Calculated properties

| Compound | Space group | Case | Method | Remark | Result |
|---|---|---|---|---|---|
| MnCo6Pt | P4/mmm | - | PET-OMat-S (machine-learned potential) | - | modulus of rigidity (Hill average) 86.46 GPa; E_VRH 190.9 GPa; elastic stiffness coefficient c11 154.9 GPa; elastic stiffness coefficient c12 61.63 GPa; elastic stiffness coefficient c13 40.48 GPa; elastic stiffness coefficient c33 133.2 GPa |
| orthorhombic Pt₂PbSi | Pmc2₁, no. 26 | - | PET-MAD-S 1.6 (machine-learned potential) | - | modulus of rigidity (Hill average) 31.82 GPa; E_VRH 87.54 GPa |
| rhombohedral InAlS₃ | R3c, no. 161 | - | MACE-MPA-0 (machine-learned potential) | - | modulus of rigidity (Hill average) 31.63 GPa; E_VRH 83.91 GPa; elastic stiffness coefficient c11 136.7 GPa; elastic stiffness coefficient c12 69.39 GPa; elastic stiffness coefficient c13 47.99 GPa; elastic stiffness coefficient c33 125.8 GPa |
| MgZnW2O8 | P2 | - | PET-OMat-S (machine-learned potential) | - | modulus of rigidity (Hill average) 62.18 GPa; E_VRH 161.9 GPa; polycrystalline Poisson's ratio ν (Hill average) 0.302; polycrystalline P-wave velocity 5.579 km s⁻¹; aggregate shear-wave velocity VS 2.973 km s⁻¹; Debye temperature ΘD from the average sound velocity 437.9 K |
| MnFe2Co | P-6m2 | - | PET-OMat-S (machine-learned potential) | - | modulus of rigidity (Hill average) 127.0 GPa; E_VRH 313.8 GPa; elastic stiffness coefficient c11 367.3 GPa; elastic stiffness coefficient c12 98.32 GPa; elastic stiffness coefficient c13 105.8 GPa; elastic stiffness coefficient c33 426.4 GPa |
| trigonal Ga₃As₂Sb | P3m1, no. 156 | - | DFT (PBEsol) | doubtful: the k-mesh, or the interpolation on it, may be too coarse | modulus of rigidity (Hill average) 31.87 GPa; E_VRH 81.55 GPa; elastic stiffness coefficient c11 104.5 GPa; elastic stiffness coefficient c12 48.43 GPa; polycrystalline Poisson's ratio ν (Hill average) 0.279; empirical Vickers hardness estimate 4.813 GPa |
| cubic CsBaI₃ | Pm-3m, no. 221 | on the lattice of CsPbI3 | DFT (PBE) | - | modulus of rigidity (Hill average) 5.95 GPa; E_VRH 16.42 GPa; elastic stiffness coefficient c11 54.96 GPa; elastic stiffness coefficient c12 6.62 GPa; elastic stiffness coefficient c44 1.01 GPa |
| Co2NiSn2S2 | C2/m | - | MACE-MPA-0 (machine-learned potential) | - | modulus of rigidity (Hill average) 53.61 GPa; E_VRH 136.0 GPa |
| monoclinic Cd₂ZnCl₆ | C2/m, no. 12 | - | PET-OMat-S+D3(BJ) (machine-learned potential) | - | modulus of rigidity (Hill average) 11.00 GPa; E_VRH 28.36 GPa; polycrystalline Poisson's ratio ν (Hill average) 0.289 |
| rhombohedral MgI₂ | R-3m, no. 166 | - | r2SCAN+D4 | - | modulus of rigidity (Hill average) 9.49 GPa; E_VRH 23.75 GPa; elastic stiffness coefficient c11 49.46 GPa; elastic stiffness coefficient c12 13.68 GPa; elastic stiffness coefficient c13 4.77 GPa |
| trigonal Ba₃ZrPb₂O₉ | P-3m1, no. 164 | - | SevenNet-0+D3(BJ) (machine-learned potential) | - | modulus of rigidity (Hill average) 66.95 GPa; E_VRH 168.3 GPa; elastic stiffness coefficient c11 202.2 GPa; elastic stiffness coefficient c12 69.45 GPa; elastic stiffness coefficient c13 75.81 GPa; elastic stiffness coefficient c33 193.5 GPa |
| TiMo2Si2C5 | R3m | - | SevenNet-0 (machine-learned potential) | - | modulus of rigidity (Hill average) 36.64 GPa; E_VRH 104.1 GPa; elastic stiffness coefficient c11 275.4 GPa; elastic stiffness coefficient c12 162.9 GPa; elastic stiffness coefficient c13 201.2 GPa; elastic stiffness coefficient c33 320.4 GPa |
| orthorhombic NiAg₃ | Cmmm, no. 65 | - | EAM (force field) | - | modulus of rigidity (Hill average) 40.51 GPa; E_VRH 109.0 GPa; polycrystalline Poisson's ratio ν (Hill average) 0.345; polycrystalline P-wave velocity 4.138 km s⁻¹; aggregate shear-wave velocity VS 2.012 km s⁻¹; Debye temperature ΘD from the average sound velocity 267.9 K |
| cubic Sc₃TiN₄ | Pm-3m, no. 221 | - | PET-OMAD-S (machine-learned potential) | - | modulus of rigidity (Hill average) 185.7 GPa; E_VRH 440.7 GPa; elastic stiffness coefficient c11 486.3 GPa; elastic stiffness coefficient c12 108.0 GPa; elastic stiffness coefficient c44 183.5 GPa |
| cubic ordered InAs₀.₇₅P₀.₂₅ | P-43m, no. 215 | - | PET-MAD-S 1.6 (machine-learned potential) | - | modulus of rigidity (Hill average) 25.29 GPa; E_VRH 66.17 GPa; elastic stiffness coefficient c11 78.69 GPa; elastic stiffness coefficient c12 47.06 GPa; elastic stiffness coefficient c44 34.63 GPa |
| monoclinic ordered Mg₀.₅Cd₀.₂₅Zn₀.₂₅O | Cm, no. 8 | - | MACE-MPA-0 (machine-learned potential) | - | modulus of rigidity (Hill average) 68.35 GPa; E_VRH 177.4 GPa; maximum zone-centre phonon frequency ω_max of the modelled cell 574.7 cm-1; energy relative to the P4/mmm ordering -31.86 meV per atom |